C₁₄H₃₂Cl₈Fe₂N₄O₆ (P1̄, #2) by r²SCAN+rVV10 -> electrons per atom (filled shells, N 2p) 3.3, band centre from the valence band top (filled shells, N 2p) -7.51 eV, electrons per atom (filled shells, H 1s) 0.6, band centre from the valence band top (filled shells, H 1s) -5.89 eV, electrons per atom (filled shells, Fe 3d) 5.8, band centre from the valence band top (filled shells, Fe 3d) -4.06 eV
Rb₃NaAu₂P₂ (Pm, #6) by r²SCAN+rVV10 -> nearest neighbours (Au–P) 2.40 Å, nearest neighbours (Na–P) 3.04 Å, nearest neighbours (Rb–P) 3.31 Å, nearest neighbours (Rb–Na) 3.43 Å
Mg₃P₂ (Ia3̄, #206) by r²SCAN shifted to the HSE06 gap -> direct absorption at 589 nm 0.00 per μm, efficiency of an ideal solar cell 0.5 μm thick by direct absorption 3.7 %
Cu₂In₂SeS₃ (C2, #5) by r2SCAN -> electron mass (along b) 0.084 m_e, electron mass (at 31° from c) 0.085 m_e, electron mass (at 31° from the normal to the bc plane) 0.094 m_e
CeSe4Cl6 (P-1) by r²SCAN+rVV10 -> electrons per atom (filled shells, Ce 5d) 2.0, electrons per atom (filled shells, Ce 4f) 1.0, band centre from the valence band top (filled shells, Ce 4f) -0.85 eV, electrons per atom (filled shells, Se 4p) 3.7, electrons per atom (filled shells, Cl 3p) 5.4, band centre from the valence band top (filled shells, Cl 3p) -1.27 eV
KBiZn₂Cl₈ (R3̄, #148) by r²SCAN+rVV10 -> electron density of states mass 1.2 m_e, effective density of conduction states at 300 K 3.5e+19 per cm³, distance to the next conduction band 0.25 eV, hole mass 6.7 m_e, hole density of states mass 10 m_e, effective density of valence states at 300 K 8.1e+20 per cm³
PdNb₄Se₈ (P6₃/mmc, #194) by r2SCAN -> interband ε2 (3 eV) 11, interband ε2 (5 eV) 10
Co2FeF6 (C2/m) by HSE06 -> sizes of the largest moments within atomic spheres (Fe) 3.48 μB, sizes of the largest moments within atomic spheres (Co) 2.65 μB
Cs₂EuBr₂Cl₂ (I4/mmm, #139) by r²SCAN+rVV10 -> electron density of states mass 0.52 m_e, effective density of conduction states at 300 K 9.4e+18 per cm³, distance to the next conduction band of its spin 0.00 eV, distance to the conduction bottom of the other spin 0.06 eV, hole mass 16 m_e, hole density of states mass 12 m_e
LiCe2TiO6 (P21/c) by HSE06 -> calculated least direct gap 0.34 eV
ScZr₂Ga₆ (P6/mmm, #191) by r2SCAN -> unscreened plasma energy of free electrons 3.70 eV, least unscreened plasma energy over polarisations 3.14 eV, lowest plasmon 15.07 eV, sunlight absorbed by an opaque piece 46 %, daylight through a 10 nm film 21 %, width of hyperbolic range 0.00 eV
C₁₂H₂₈O₄P₂Se₄ (P1̄, #2) by r²SCAN+rVV10 -> volume 11 Å³/atom